Relaxed structures from a DFT study of Sn on P's site at the coherent twin boundary on (111) in BP (F-43m); a rotation twin

They can include metastable forms, forms that only their symmetry keeps from distorting, and reference structures, such as a clean host or a free molecule. Many lattices were held, and may come from another functional. Learned potentials proposed many of the starting structures, and made any amorphous part.

A periodic cell with the fault and a point defect at one site (168 B, 167 P and 1 Sn atoms, charge -1), relaxed in r2SCAN:
336
Lattice="9.6139 -5.5506 0 0 11.1011 0 0 0 36.678" pbc="T T T"
P 4.805 -2.771 1.937
P 8.014 -2.778 1.937
P 3.203 -0.004 1.894
P 6.409 -0.001 1.938
P 1.598 2.777 1.894
P 4.808 2.777 1.894
P 8.006 2.773 1.937
P 0.003 5.548 1.937
P 6.403 5.547 1.937
P 9.611 5.55 1.938
P 3.203 5.552 1.938
P 1.601 8.331 1.937
B 3.203 1.85 2.375
B 1.601 -0.919 2.592
B 4.806 -0.92 2.592
B 8.014 -0.927 2.59
B 0.003 1.847 2.592
B 6.403 1.847 2.592
B 9.613 1.85 2.59
B 1.606 4.623 2.592
B 4.8 4.622 2.592
B 8.006 4.623 2.59
B 3.203 7.405 2.59
B 6.408 7.4 2.589
P 9.578 -3.721 4.568
P 4.84 -0.945 4.568
P 8.02 -0.931 4.557
Sn 3.204 1.85 4.551
P 6.442 1.83 4.568
P 9.612 1.85 4.558
P 8 4.62 4.557
P 1.601 4.665 4.568
P 4.805 4.665 4.568
P 3.203 7.412 4.557
P 6.408 7.4 4.558
P 1.566 10.156 4.568
B 6.427 -1.875 5.205
B 3.203 -1.841 5.21
B 8.041 0.92 5.205
B 0.007 3.695 5.21
B 6.399 3.695 5.21
B 9.593 3.675 5.205
B 1.589 6.505 5.205
B 4.817 6.505 5.205
B 7.979 6.471 5.205
B 1.432 0.827 5.278
B 4.975 0.827 5.278
B 3.203 3.895 5.278
P 6.414 -1.853 7.176
P 3.203 -1.849 7.173
P 1.568 0.906 7.188
P 4.839 0.906 7.188
P 8.015 0.921 7.175
P 0 3.699 7.173
P 3.203 3.739 7.188
P 6.407 3.7 7.173
P 9.607 3.698 7.175
P 1.602 6.482 7.175
P 4.805 6.482 7.176
P 8.005 6.472 7.175
B 4.809 -2.772 7.831
B 8.011 -2.779 7.831
B 3.203 0.001 7.821
B 1.602 2.774 7.821
B 4.805 2.775 7.821
B 8.009 2.771 7.831
B 0.003 5.552 7.831
B 6.404 5.552 7.831
B 1.598 8.328 7.831
B 6.424 -0.009 7.862
B 9.597 5.541 7.862
B 3.203 5.568 7.862
P 4.808 -2.773 9.818
P 8.012 -2.778 9.818
P 3.204 0 9.81
P 6.42 -0.006 9.832
P 1.602 2.775 9.81
P 4.806 2.775 9.81
P 8.01 2.773 9.818
P 9.602 5.544 9.832
P 0.002 5.551 9.818
P 3.204 5.563 9.832
P 6.405 5.551 9.818
P 1.6 8.328 9.818
B 6.411 -1.854 10.485
B 3.204 -1.848 10.475
B 1.599 0.924 10.474
B 4.808 0.924 10.474
B 8.016 0.925 10.485
B 0.001 3.699 10.475
B 3.204 3.703 10.474
B 6.407 3.7 10.476
B 9.61 3.696 10.485
B 1.6 6.48 10.485
B 4.808 6.48 10.485
B 8.006 6.475 10.485
P 8.009 -4.625 12.439
P 6.41 -1.853 12.44
P 3.204 -1.849 12.434
P 1.602 0.925 12.433
P 4.807 0.925 12.433
P 8.014 0.926 12.439
P 0 3.7 12.433
P 3.204 3.7 12.433
P 6.408 3.7 12.434
P 9.613 3.698 12.439
P 1.6 6.478 12.439
P 4.808 6.478 12.439
B 6.409 -3.7 13.097
B 1.602 -0.925 13.089
B 4.807 -0.925 13.089
B 8.012 -0.926 13.091
B 0 1.85 13.089
B 3.204 1.85 13.089
B 6.409 1.85 13.089
B 1.602 4.626 13.089
B 4.806 4.626 13.089
B 8.01 4.625 13.091
B 0 7.401 13.097
B 3.204 7.402 13.091
P 1.603 -0.925 15.05
P 4.807 -0.925 15.05
P 0.001 1.85 15.05
P 3.205 1.85 15.049
P 6.409 1.85 15.05
P 1.603 4.625 15.049
P 4.807 4.626 15.049
P 6.41 -3.7 15.054
P 8.013 -0.925 15.051
P 8.011 4.625 15.05
P 0 7.401 15.054
P 3.205 7.402 15.05
B 4.807 -2.774 15.706
B 8.012 -2.775 15.706
B 0 0 15.704
B 3.205 0.001 15.705
B 6.41 0 15.704
B 1.603 2.775 15.704
B 4.807 2.776 15.704
B 8.011 2.775 15.706
B 0.001 5.55 15.706
B 3.205 5.551 15.704
B 6.409 5.55 15.706
B 1.603 8.327 15.706
P 4.808 -2.774 17.665
P 8.013 -2.775 17.665
P 0.001 0.001 17.664
P 3.206 0.001 17.665
P 6.41 0.001 17.664
P 1.603 2.776 17.665
P 4.808 2.776 17.665
P 8.012 2.776 17.665
P 0.001 5.551 17.665
P 3.206 5.551 17.664
P 6.41 5.551 17.665
P 1.603 8.327 17.665
B 8.012 -4.625 18.319
B 3.205 -1.849 18.32
B 6.41 -1.849 18.319
B 1.603 0.926 18.319
B 4.808 0.926 18.319
B 8.012 0.926 18.319
B 0.001 3.701 18.32
B 3.205 3.701 18.319
B 6.41 3.701 18.32
B 1.603 6.476 18.319
B 4.808 6.476 18.319
B 0.001 9.252 18.319
P 8.013 -4.624 20.28
P 3.206 -1.849 20.279
P 6.411 -1.849 20.28
P 1.604 0.926 20.279
P 4.808 0.926 20.279
P 8.013 0.926 20.28
P 0.001 3.702 20.279
P 3.206 3.702 20.279
P 6.41 3.702 20.279
P 1.604 6.477 20.279
P 4.808 6.477 20.279
P 0.001 9.252 20.279
B 6.41 -3.699 20.933
B 1.604 -0.924 20.933
B 4.808 -0.924 20.934
B 8.013 -0.924 20.934
B 0.001 1.852 20.934
B 3.206 1.852 20.933
B 6.41 1.852 20.934
B 1.604 4.627 20.933
B 4.808 4.627 20.933
B 8.013 4.627 20.934
B 0.001 7.402 20.933
B 3.206 7.402 20.933
P 6.41 -3.699 22.894
P 1.603 -0.924 22.894
P 4.808 -0.924 22.894
P 8.013 -0.924 22.894
P 0.001 1.852 22.894
P 3.205 1.851 22.893
P 6.41 1.851 22.894
P 1.603 4.627 22.894
P 4.808 4.627 22.894
P 8.012 4.627 22.894
P 0.001 7.402 22.894
P 3.206 7.402 22.894
B 4.808 -2.774 23.547
B 8.012 -2.774 23.547
B 0.001 0.001 23.547
B 3.205 0.001 23.547
B 6.41 0.001 23.547
B 1.603 2.777 23.547
B 4.808 2.776 23.547
B 8.012 2.776 23.547
B 0.001 5.552 23.547
B 3.205 5.552 23.547
B 6.41 5.552 23.547
B 1.603 8.327 23.547
P 4.808 -2.774 25.507
P 8.012 -2.774 25.507
P 0.001 0.001 25.507
P 3.205 0.001 25.507
P 6.41 0.001 25.507
P 1.603 2.777 25.507
P 4.808 2.777 25.507
P 8.013 2.777 25.507
P 0.001 5.552 25.507
P 3.205 5.552 25.506
P 6.41 5.552 25.507
P 1.603 8.327 25.507
B 8.012 -4.624 26.161
B 3.205 -1.849 26.162
B 6.41 -1.849 26.161
B 1.603 0.926 26.161
B 4.807 0.926 26.161
B 8.012 0.926 26.161
B 0.001 3.702 26.162
B 3.205 3.702 26.161
B 6.41 3.702 26.162
B 1.603 6.477 26.161
B 4.808 6.477 26.161
B 0.001 9.252 26.161
P 8.012 -4.624 28.145
P 3.205 -1.849 28.146
P 6.409 -1.849 28.145
P 1.603 0.926 28.145
P 4.807 0.926 28.145
P 8.012 0.926 28.145
P 0 3.702 28.146
P 3.205 3.701 28.145
P 6.41 3.702 28.146
P 1.603 6.476 28.145
P 4.807 6.476 28.145
P 0.001 9.252 28.145
B 4.808 -2.775 28.804
B 8.012 -2.774 28.804
B 0.001 0.001 28.803
B 3.205 0.001 28.804
B 6.409 0.002 28.803
B 1.603 2.776 28.804
B 4.807 2.776 28.804
B 8.012 2.777 28.804
B 0 5.552 28.804
B 3.205 5.551 28.803
B 6.41 5.552 28.804
B 1.603 8.326 28.804
P 4.807 -2.775 30.763
P 8.011 -2.774 30.762
P 0.001 0.002 30.76
P 3.204 0.001 30.763
P 6.408 0.002 30.761
P 1.602 2.776 30.763
P 4.807 2.776 30.763
P 8.012 2.777 30.763
P -0.001 5.552 30.762
P 3.204 5.55 30.76
P 6.41 5.552 30.763
P 1.602 8.326 30.763
B 6.409 -3.7 31.416
B 1.602 -0.925 31.415
B 4.807 -0.925 31.415
B 8.009 -0.923 31.412
B -0.001 1.851 31.415
B 3.204 1.851 31.417
B 6.41 1.851 31.415
B 1.602 4.627 31.415
B 4.807 4.627 31.415
B 8.014 4.628 31.412
B 0 7.402 31.416
B 3.205 7.398 31.412
P 6.408 -3.7 33.379
P 9.612 -3.699 33.376
P 4.806 -0.926 33.376
P 8.007 -0.922 33.372
P 3.204 1.851 33.379
P 6.41 1.852 33.376
P 1.6 4.626 33.376
P 4.808 4.626 33.376
P 8.015 4.628 33.372
P -0.001 7.401 33.379
P 3.204 7.396 33.372
P 1.602 10.175 33.376
B 8.011 -4.625 34.031
B 6.408 -1.85 34.031
B 9.605 -1.845 34.02
B 1.6 0.924 34.029
B 4.808 0.924 34.029
B 8.01 0.926 34.031
B 3.204 3.703 34.029
B 6.416 3.705 34.02
B 1.601 6.475 34.031
B 4.806 6.475 34.031
B 3.204 9.242 34.02
B 0 9.251 34.031
P 8.011 -4.625 35.996
P 6.407 -1.85 35.996
P 9.603 -1.845 35.977
P 1.599 0.924 35.991
P 4.807 0.924 35.991
P 8.01 0.926 35.996
P 3.203 3.702 35.991
P 6.418 3.706 35.977
P 1.601 6.475 35.996
P 4.806 6.475 35.996
P 3.203 9.239 35.977
P 0 9.251 35.996
B 8.01 -2.774 36.647
B 3.203 -0.026 36.622
B 6.409 -0.001 36.649
B 9.612 0 36.647
B 1.579 2.788 36.622
B 4.828 2.788 36.622
B 8.011 2.776 36.647
B 9.612 5.55 36.649
B 3.203 5.551 36.649
B 6.409 5.55 36.647
B 1.602 8.325 36.647
B 4.805 8.325 36.647

A periodic cell with the fault and a point defect at one site (168 B, 167 P and 1 Sn atoms, charge -1), relaxed in r2SCAN:
336
Lattice="9.6139 -5.5506 0 0 11.1011 0 0 0 36.678" pbc="T T T"
Sn 9.612 -5.55 1.936
P 4.815 -2.78 1.941
P 6.407 0.001 1.942
P 9.612 0.011 1.941
P 4.795 2.77 1.941
P 3.203 5.551 1.942
P 8.01 -2.736 1.952
P 3.237 -0.02 1.952
P 1.6 2.815 1.952
P 7.976 2.757 1.952
P 6.374 5.531 1.952
P 1.635 8.307 1.952
B 6.416 -3.705 2.593
B 4.836 -0.929 2.589
B 7.998 -0.896 2.589
B 3.194 1.846 2.593
B 6.388 1.826 2.589
B 9.612 1.861 2.593
B 4.774 4.622 2.589
B 1.613 4.655 2.589
B 3.222 7.377 2.589
B 9.612 -3.504 2.663
B 1.77 -1.022 2.663
B 7.84 4.528 2.663
P 6.409 -3.701 4.557
P 9.612 -3.661 4.574
P 1.634 -0.944 4.574
P 4.81 -0.928 4.561
P 8.011 -0.919 4.561
P 6.402 1.848 4.561
P 3.202 1.85 4.557
P 9.612 1.852 4.557
P 1.6 4.632 4.561
P 4.801 4.622 4.561
P 7.977 4.607 4.574
P 3.209 7.399 4.561
B 8.011 -4.625 5.206
B 3.218 -1.858 5.245
B 6.411 -1.849 5.215
B 9.613 -1.832 5.245
B 1.6 0.925 5.205
B 4.804 0.923 5.214
B 8.009 0.928 5.215
B 3.2 3.701 5.215
B 6.393 3.692 5.245
B 9.613 3.701 5.206
B 1.603 6.479 5.215
B 4.807 6.473 5.214
P 8.011 -4.625 7.169
P 3.216 -1.857 7.19
P 6.411 -1.851 7.177
P 9.613 -1.836 7.19
P 1.601 0.925 7.169
P 4.804 0.924 7.177
P 8.01 0.928 7.177
P 3.201 3.7 7.177
P 6.396 3.693 7.19
P 9.613 3.701 7.169
P 1.602 6.478 7.177
P 4.808 6.474 7.177
B 4.813 -2.779 7.843
B 8.012 -2.774 7.833
B -0.001 0 7.827
B 3.204 -0.002 7.833
B 6.408 0 7.832
B 1.6 2.777 7.833
B 4.799 2.772 7.843
B 8.009 2.776 7.833
B 6.408 5.549 7.833
B -0.001 5.559 7.843
B 3.204 5.551 7.832
B 1.603 8.327 7.833
P 4.81 -2.777 9.822
P 8.011 -2.775 9.817
P 0 0 9.813
P 3.205 0 9.817
P 6.409 0 9.817
P 1.602 2.776 9.817
P 4.803 2.773 9.822
P 8.012 2.775 9.817
P 0 5.555 9.822
P 3.205 5.551 9.817
P 6.409 5.551 9.817
P 1.602 8.326 9.817
B 8.012 -4.626 10.477
B 3.206 -1.851 10.478
B 6.411 -1.85 10.48
B 1.602 0.925 10.477
B 4.806 0.924 10.48
B 8.01 0.926 10.48
B 0 3.702 10.478
B 3.203 3.701 10.48
B 6.408 3.7 10.478
B 1.603 6.477 10.48
B 4.808 6.474 10.48
B 0 9.252 10.477
P 8.013 -4.626 12.434
P 3.206 -1.85 12.435
P 6.411 -1.85 12.436
P 1.603 0.925 12.434
P 4.807 0.924 12.436
P 8.011 0.926 12.436
P 0.001 3.701 12.435
P 3.204 3.701 12.436
P 6.41 3.7 12.435
P 1.604 6.476 12.436
P 4.808 6.475 12.436
P 0.001 9.251 12.434
B 6.41 -3.701 13.089
B 1.603 -0.925 13.089
B 4.808 -0.926 13.09
B 8.013 -0.925 13.09
B 0.001 1.85 13.089
B 3.205 1.85 13.089
B 6.41 1.85 13.09
B 1.603 4.626 13.09
B 4.808 4.625 13.09
B 8.012 4.625 13.089
B 0.001 7.401 13.089
B 3.206 7.401 13.09
P 6.411 -3.7 15.049
P 1.604 -0.925 15.049
P 4.808 -0.925 15.05
P 8.013 -0.925 15.05
P 0.001 1.85 15.049
P 3.205 1.85 15.049
P 6.41 1.85 15.05
P 1.603 4.626 15.049
P 4.808 4.625 15.05
P 8.013 4.626 15.049
P 0.001 7.401 15.049
P 3.206 7.401 15.05
B 4.809 -2.775 15.704
B 8.013 -2.775 15.704
B 0.001 0 15.703
B 3.206 0 15.703
B 6.41 0 15.703
B 1.603 2.776 15.703
B 4.808 2.775 15.704
B 8.013 2.775 15.703
B 0.001 5.551 15.704
B 3.206 5.551 15.703
B 6.411 5.551 15.703
B 1.604 8.326 15.703
P 4.809 -2.775 17.664
P 8.013 -2.775 17.664
P 0.001 0 17.663
P 3.206 0 17.664
P 6.411 0 17.663
P 1.604 2.776 17.663
P 4.808 2.775 17.664
P 8.013 2.776 17.663
P 0.002 5.551 17.664
P 3.206 5.551 17.663
P 6.411 5.551 17.664
P 1.604 8.326 17.664
B 8.013 -4.625 18.318
B 3.206 -1.85 18.318
B 6.411 -1.85 18.318
B 1.604 0.925 18.317
B 4.808 0.925 18.317
B 8.013 0.926 18.317
B 0.002 3.701 18.318
B 3.206 3.701 18.317
B 6.411 3.701 18.318
B 1.604 6.476 18.317
B 4.808 6.476 18.317
B 0.001 9.252 18.317
P 8.013 -4.625 20.278
P 3.206 -1.85 20.278
P 6.411 -1.849 20.278
P 1.604 0.926 20.278
P 4.809 0.926 20.278
P 8.013 0.926 20.278
P 0.002 3.701 20.278
P 3.206 3.701 20.278
P 6.411 3.701 20.278
P 1.604 6.476 20.278
P 4.809 6.476 20.278
P 0.002 9.252 20.278
B 6.411 -3.7 20.931
B 1.604 -0.924 20.932
B 4.809 -0.924 20.931
B 8.013 -0.925 20.931
B 0.002 1.851 20.932
B 3.206 1.851 20.931
B 6.411 1.851 20.931
B 1.604 4.626 20.931
B 4.809 4.626 20.931
B 8.013 4.626 20.932
B 0.002 7.401 20.931
B 3.206 7.401 20.931
P 6.411 -3.7 22.892
P 1.604 -0.924 22.892
P 4.808 -0.924 22.892
P 8.013 -0.925 22.892
P 0.001 1.851 22.892
P 3.206 1.851 22.892
P 6.411 1.851 22.892
P 1.604 4.626 22.892
P 4.808 4.626 22.892
P 8.013 4.626 22.892
P 0.001 7.401 22.891
P 3.206 7.401 22.892
B 4.808 -2.775 23.545
B 8.012 -2.775 23.545
B 0.001 0.001 23.545
B 3.206 0.001 23.545
B 6.41 0.001 23.545
B 1.604 2.776 23.545
B 4.808 2.776 23.545
B 8.013 2.776 23.545
B 0.001 5.551 23.545
B 3.206 5.551 23.545
B 6.41 5.552 23.545
B 1.603 8.326 23.545
P 4.808 -2.775 25.505
P 8.012 -2.775 25.505
P 0.001 0.001 25.505
P 3.205 0.001 25.505
P 6.41 0.001 25.505
P 1.603 2.776 25.505
P 4.808 2.776 25.505
P 8.013 2.776 25.505
P 0.001 5.551 25.505
P 3.205 5.551 25.504
P 6.41 5.552 25.505
P 1.603 8.326 25.505
B 8.012 -4.625 26.16
B 3.205 -1.849 26.158
B 6.41 -1.849 26.159
B 1.603 0.926 26.16
B 4.808 0.926 26.159
B 8.012 0.925 26.159
B 0.001 3.7 26.158
B 3.205 3.701 26.159
B 6.41 3.701 26.158
B 1.603 6.476 26.159
B 4.807 6.476 26.159
B 0.001 9.251 26.16
P 8.011 -4.625 28.145
P 3.203 -1.849 28.141
P 6.408 -1.849 28.144
P 1.602 0.926 28.145
P 4.807 0.926 28.143
P 8.011 0.925 28.143
P 0 3.7 28.141
P 3.205 3.701 28.144
P 6.41 3.702 28.141
P 1.602 6.475 28.143
P 4.806 6.477 28.143
P 0 9.251 28.145
B 4.804 -2.773 28.799
B 8.011 -2.774 28.801
B 0 0.001 28.803
B 3.205 0.001 28.801
B 6.409 0.001 28.803
B 1.602 2.777 28.801
B 4.809 2.777 28.799
B 8.011 2.775 28.801
B 0 5.548 28.799
B 3.204 5.551 28.803
B 6.408 5.551 28.801
B 1.602 8.326 28.801
P 9.613 -5.55 30.763
P 4.802 -2.772 30.756
P 8.009 -2.774 30.76
P 3.205 0.002 30.76
P 6.408 0.001 30.763
P 9.613 -0.004 30.756
P 1.603 2.777 30.76
P 4.81 2.778 30.756
P 8.01 2.774 30.76
P 3.203 5.551 30.763
P 6.406 5.552 30.76
P 1.601 8.325 30.76
B 6.4 -3.695 31.404
B 9.613 -3.698 31.413
B 1.603 -0.926 31.413
B 4.805 -0.924 31.415
B 8.01 -0.925 31.415
B 9.613 1.842 31.404
B 3.211 1.855 31.404
B 6.408 1.851 31.415
B 1.601 4.626 31.415
B 4.806 4.627 31.415
B 8.008 4.625 31.412
B 3.203 7.402 31.415
P 6.398 -3.694 33.36
P 9.612 -3.698 33.374
P 1.602 -0.926 33.374
P 4.805 -0.924 33.38
P 8.009 -0.925 33.38
P 9.612 1.84 33.36
P 3.212 1.856 33.36
P 6.408 1.851 33.38
P 1.601 4.625 33.38
P 4.805 4.627 33.38
P 8.008 4.625 33.374
P 3.202 7.401 33.38
B 7.987 -4.612 34.005
B 3.204 -1.85 34.033
B 6.406 -1.85 34.031
B 9.612 -1.849 34.033
B 1.623 0.939 34.005
B 4.805 0.927 34.031
B 8.011 0.925 34.031
B 3.204 3.701 34.031
B 6.407 3.701 34.033
B 9.612 3.676 34.005
B 1.6 6.476 34.031
B 4.805 6.477 34.031
P 8.006 -4.623 35.956
P 3.204 -1.85 35.999
P 6.412 -1.853 35.999
P 9.612 -1.848 35.999
P 1.603 0.927 35.956
P 4.8 0.923 35.999
P 8.01 0.931 35.999
P 3.198 3.698 35.999
P 6.406 3.7 35.999
P 9.612 3.697 35.956
P 1.6 6.481 35.999
P 4.81 6.474 35.999
B 9.612 -5.55 36.437
B 4.808 -2.777 36.652
B 8.015 -2.778 36.654
B 3.197 -0.003 36.654
B 6.407 0.001 36.651
B 9.612 0.004 36.652
B 1.595 2.773 36.654
B 4.802 2.774 36.652
B 8.01 2.782 36.654
B 6.413 5.548 36.654
B 3.203 5.551 36.651
B 1.601 8.332 36.654

A periodic cell with the fault and a point defect at one site (168 B, 167 P and 1 Sn atoms, charge -1), relaxed in r2SCAN:
336
Lattice="9.6139 -5.5506 0 0 11.1011 0 0 0 36.678" pbc="T T T"
P 4.808 -2.773 1.937
P 8.013 -2.773 1.937
P 0.001 0.002 1.937
P 3.206 0.002 1.937
P 6.41 0.002 1.937
P 1.603 2.777 1.937
P 4.808 2.778 1.937
P 8.013 2.778 1.937
P 0.001 5.553 1.937
P 3.206 5.553 1.937
P 6.41 5.553 1.937
P 1.604 8.328 1.937
B 6.411 -3.698 2.591
B 1.604 -0.923 2.591
B 4.808 -0.923 2.59
B 8.013 -0.923 2.59
B 0.001 1.852 2.591
B 3.206 1.852 2.591
B 6.411 1.852 2.59
B 1.604 4.628 2.59
B 4.808 4.628 2.59
B 8.013 4.628 2.591
B 0.001 7.403 2.59
B 3.206 7.403 2.59
P 6.411 -3.699 4.551
P 1.604 -0.923 4.552
P 4.808 -0.924 4.551
P 8.013 -0.923 4.551
P 0.001 1.852 4.552
P 3.206 1.852 4.551
P 6.41 1.852 4.551
P 1.604 4.627 4.551
P 4.808 4.627 4.551
P 8.013 4.627 4.552
P 0.001 7.403 4.551
P 3.206 7.402 4.551
B 8.013 -4.624 5.205
B 3.206 -1.849 5.204
B 6.411 -1.848 5.204
B 1.604 0.927 5.205
B 4.809 0.926 5.204
B 8.013 0.927 5.203
B 0.002 3.702 5.204
B 3.206 3.702 5.204
B 6.411 3.702 5.204
B 1.604 6.477 5.204
B 4.808 6.477 5.204
B 0.002 9.253 5.205
P 8.013 -4.625 7.165
P 3.208 -1.85 7.164
P 6.412 -1.849 7.163
P 1.604 0.926 7.165
P 4.808 0.925 7.163
P 8.013 0.926 7.163
P 0.002 3.702 7.164
P 3.205 3.701 7.163
P 6.41 3.7 7.164
P 1.605 6.477 7.163
P 4.809 6.476 7.163
P 0.002 9.252 7.165
B 4.812 -2.776 7.816
B 8.013 -2.774 7.818
B 0.002 0.001 7.82
B 3.207 0 7.818
B 6.411 0.001 7.819
B 1.604 2.777 7.818
B 4.806 2.774 7.816
B 8.013 2.775 7.817
B 0.002 5.554 7.816
B 3.206 5.551 7.819
B 6.41 5.551 7.818
B 1.605 8.326 7.818
P 4.813 -2.778 9.799
P 8.014 -2.774 9.802
P 0.002 -0.001 9.805
P 3.208 -0.002 9.802
P 6.411 -0.001 9.805
P 1.604 2.776 9.802
P 4.804 2.772 9.799
P 8.011 2.774 9.802
P 3.206 5.55 9.805
P 6.41 5.549 9.802
P 0.002 5.555 9.798
P 1.606 8.324 9.802
B 8.011 -4.625 10.46
B 3.214 -1.856 10.452
B 6.412 -1.851 10.462
B 1.606 0.925 10.46
B 4.808 0.924 10.462
B 8.013 0.925 10.462
B 0.002 3.709 10.452
B 3.206 3.699 10.462
B 6.403 3.695 10.452
B 1.604 6.475 10.462
B 4.809 6.474 10.462
B 0.002 9.248 10.46
P 8.011 -4.626 12.419
P 3.216 -1.857 12.406
P 6.411 -1.852 12.425
P 1.606 0.924 12.419
P 4.808 0.923 12.424
P 8.012 0.924 12.424
P 0.001 3.71 12.406
P 3.205 3.699 12.425
P 6.401 3.693 12.406
P 1.604 6.475 12.424
P 4.809 6.473 12.424
P 0.001 9.247 12.418
B 0.001 1.873 13.05
B 7.991 4.611 13.05
B 1.625 10.162 13.05
B 6.41 -3.702 13.077
B 4.808 -0.928 13.075
B 8.013 -0.926 13.075
B 3.207 1.849 13.077
B 6.409 1.849 13.075
B 1.603 4.624 13.075
B 4.808 4.623 13.075
B 0.001 7.398 13.077
B 3.207 7.399 13.075
P 4.804 -0.925 15.043
P 8.013 -0.932 15.043
P 3.207 1.849 15.044
P 0.001 1.851 15
P 6.414 1.851 15.043
P 1.603 4.618 15.043
P 4.812 4.626 15.043
P 8.01 4.622 15
P 0.001 7.397 15.044
P 3.202 7.401 15.043
P 6.409 7.399 15.044
P 1.606 10.172 15
B 0.001 11.099 15.483
B 8.012 -2.783 15.698
B 3.2 0.001 15.698
B 6.41 -0.002 15.696
B 1.603 2.767 15.698
B 4.811 2.775 15.696
B 8.018 2.776 15.698
B 0.001 5.544 15.696
B 3.205 5.548 15.696
B 6.415 5.552 15.698
B 1.598 8.326 15.698
B 4.804 8.326 15.696
P 7.978 -2.758 17.674
P 3.239 0.018 17.674
P 6.41 -0.002 17.665
P 8.013 2.734 17.674
P 1.637 2.792 17.674
P 4.817 2.779 17.663
P 0 5.537 17.663
P 3.205 5.548 17.665
P 6.376 5.568 17.674
P 1.603 8.284 17.674
P 4.798 8.329 17.663
Sn 0 11.099 17.66
B 6.39 -1.828 18.311
B 4.838 0.928 18.311
B 8 0.894 18.311
B 0.001 3.688 18.316
B 3.224 3.723 18.311
B 6.418 3.703 18.315
B 1.614 6.445 18.311
B 4.776 6.478 18.311
B 3.197 9.254 18.315
B 1.772 1.021 18.386
B 7.842 6.572 18.386
B 0 9.053 18.386
P 6.404 -1.85 20.283
P 1.636 0.942 20.297
P 4.812 0.927 20.283
P 8.013 0.917 20.283
P 0 3.697 20.279
P 3.21 3.701 20.283
P 6.411 3.699 20.279
P 1.602 6.468 20.283
P 4.803 6.477 20.283
P 7.978 6.493 20.296
P 0.001 9.21 20.296
P 3.204 9.25 20.279
B 4.806 -0.924 20.937
B 8.01 -0.929 20.937
B 0 1.847 20.928
B 6.413 1.848 20.937
B 1.604 4.621 20.937
B 4.808 4.626 20.937
B 8.012 4.624 20.928
B 3.202 7.399 20.937
B 1.602 10.174 20.928
B 3.22 1.857 20.968
B 0 7.382 20.968
B 6.394 7.407 20.968
P 4.805 -0.925 22.9
P 8.011 -0.929 22.9
P 0 1.848 22.892
P 6.412 1.85 22.9
P 3.217 1.856 22.915
P 1.603 4.622 22.9
P 4.809 4.625 22.9
P 8.012 4.624 22.892
P 0 7.385 22.915
P 3.203 7.4 22.9
P 6.397 7.406 22.915
P 1.602 10.175 22.892
B 0 11.1 23.549
B 8.01 -2.777 23.555
B 3.204 0 23.555
B 6.409 -0.001 23.554
B 1.604 2.773 23.555
B 4.814 2.778 23.565
B 8.013 2.773 23.555
B 0 5.541 23.565
B 3.205 5.549 23.554
B 6.409 5.551 23.555
B 1.601 8.324 23.555
B 4.8 8.329 23.565
P 4.802 -2.773 25.52
P 8.012 -2.776 25.515
P 0 -0.001 25.511
P 3.204 -0.001 25.515
P 6.409 -0.001 25.514
P 1.602 2.775 25.515
P 4.811 2.777 25.52
P 8.011 2.775 25.515
P 0 5.545 25.52
P 3.204 5.55 25.514
P 6.409 5.55 25.515
P 1.602 8.326 25.515
B 8.011 -4.626 26.17
B 6.408 -1.851 26.171
B 3.202 -1.849 26.176
B 1.602 0.924 26.17
B 4.807 0.925 26.171
B 8.011 0.924 26.171
B 0 3.697 26.176
B 3.205 3.7 26.171
B 6.411 3.701 26.176
B 1.602 6.475 26.171
B 4.806 6.476 26.171
B 0 9.251 26.17
P 8.011 -4.625 28.154
P 3.203 -1.849 28.157
P 6.409 -1.849 28.155
P 1.601 0.926 28.154
P 4.806 0.925 28.155
P 8.01 0.926 28.155
P -0.001 3.7 28.157
P 3.204 3.701 28.155
P 6.409 3.701 28.157
P 1.602 6.476 28.155
P 4.806 6.476 28.155
P -0.001 9.252 28.154
B 4.806 -2.775 28.815
B 8.011 -2.775 28.816
B -0.001 0.001 28.815
B 3.204 0.001 28.816
B 6.408 0.001 28.815
B 1.602 2.776 28.816
B 4.806 2.776 28.815
B 8.011 2.776 28.816
B -0.001 5.551 28.815
B 3.204 5.551 28.815
B 6.409 5.552 28.816
B 1.601 8.327 28.816
P 4.806 -2.774 30.772
P 8.011 -2.774 30.773
P -0.001 0.001 30.772
P 3.204 0.002 30.773
P 6.408 0.001 30.772
P 1.602 2.776 30.773
P 4.806 2.777 30.772
P 8.011 2.777 30.773
P -0.001 5.552 30.772
P 3.204 5.552 30.772
P 6.409 5.552 30.773
P 1.601 8.327 30.773
B 6.408 -3.699 31.427
B 1.602 -0.924 31.427
B 4.806 -0.924 31.427
B 8.011 -0.924 31.426
B -0.001 1.852 31.426
B 3.204 1.852 31.427
B 6.409 1.852 31.427
B 1.602 4.627 31.426
B 4.806 4.627 31.427
B 8.011 4.627 31.427
B -0.001 7.402 31.427
B 3.204 7.402 31.426
P 6.409 -3.698 33.387
P 1.602 -0.923 33.387
P 4.807 -0.923 33.387
P 8.011 -0.923 33.386
P 0 1.852 33.386
P 3.205 1.852 33.387
P 6.409 1.852 33.387
P 1.602 4.627 33.386
P 4.807 4.628 33.387
P 8.011 4.628 33.387
P 0 7.403 33.387
P 3.204 7.403 33.386
B 8.012 -4.623 34.041
B 3.205 -1.848 34.041
B 6.409 -1.848 34.041
B 1.602 0.927 34.041
B 4.807 0.927 34.041
B 8.012 0.927 34.041
B 0 3.702 34.04
B 3.205 3.703 34.041
B 6.409 3.703 34.041
B 1.602 6.478 34.041
B 4.807 6.478 34.041
B 0 9.253 34.041
P 8.012 -4.623 36.001
P 3.205 -1.848 36.001
P 6.41 -1.848 36.001
P 1.603 0.927 36.001
P 4.807 0.927 36.001
P 8.012 0.927 36.001
P 0.001 3.703 36.001
P 3.205 3.703 36.001
P 6.41 3.703 36.001
P 1.603 6.478 36.001
P 4.808 6.478 36.001
P 0.001 9.253 36.001
B 4.808 -2.773 36.655
B 8.012 -2.773 36.655
B 0.001 0.002 36.655
B 3.205 0.002 36.655
B 6.41 0.002 36.655
B 1.603 2.778 36.655
B 4.808 2.778 36.655
B 8.012 2.778 36.655
B 0.001 5.553 36.654
B 3.205 5.553 36.655
B 6.41 5.553 36.655
B 1.603 8.328 36.655
